* RuO4 on fluorinated monoclinic HfO2(-111) with 18.3 F/nm², molecularly adsorbed at 0.76 per nm²: r2SCAN+rVV10 (remark: the surface is metastable, as it has a lower form; a bond of the surface opens) total Bader charge summed over the adsorbate atoms, net of nuclear charge 0.05 e, adsorbate-induced shift of the vacuum level -0.44 eV
* CC(CF3)O adsorbate on Ir(111): rev-vdW-DF2 q_Bader(ads) -0.81 e, ΔWF on adsorption, 1.03 nm² per adsorbate 0.36 eV, highest harmonic vibrational frequency of the adsorbate 1249 1/cm
* PF2 adsorbed on Ru/Si-terminated CsCl-type RuSi(110): rev-vdW-DF2 q_Bader(ads) -0.13 e, ΔWF on adsorption, 0.97 nm² per adsorbate 0.25 eV, highest harmonic vibrational frequency of the adsorbate 791 1/cm
* MoF on N/Mo(110) at an N precoverage of 8.0 atoms/nm², supercell area of 1.12 nm²: rev-vdW-DF2 q_Bader(ads) 0.78 e, change in work function due to adsorption -0.03 eV, highest harmonic vibrational frequency of the adsorbate 642 1/cm
* InCl3 on O-precovered Ru(0001) (quarter monolayer, hcp hollows, 2×2 periodicity), molecularly adsorbed at 0.99 per nm²: r2SCAN+rVV10 (remark: partly dissociated, with a bond stretched by over 18%; at best metastable, as a reacted form is lower in r2SCAN+rVV10) total Bader charge summed over the adsorbate atoms, net of nuclear charge -0.42 e, adsorbate-induced work function change 0.75 eV
* Rh(acac)(CO)2 adsorbed on Rh(111) precovered with 10.2 O per nm², 1.57 nm² cell, acac: acetylacetonate: rev-vdW-DF2 q_Bader(ads) 0.31 e, change in work function due to adsorption -0.76 eV, highest harmonic vibrational frequency of the adsorbate 3104 1/cm
* 1,3-dimethylimidazol-2-ylidene adsorbed on bare Cu(111), molecularly adsorbed at 1.14 per nm²: r2SCAN+rVV10 total Bader charge summed over the adsorbate atoms, net of nuclear charge 0.11 e, adsorbate-induced work function change -2.06 eV
* MgCp2 adsorbed on amorphous SiO2 with 4.1 OH per nm², molecularly adsorbed at 0.69 per nm²: r2SCAN+rVV10 (remark: partly dissociated, with a bond stretched by over 18%; one small patch, and a learned potential made the glass; the surface is metastable, as it has a lower form) total Bader charge summed over the adsorbate atoms, net of nuclear charge 0.16 e, adsorbate-induced shift of the vacuum level 0.33 eV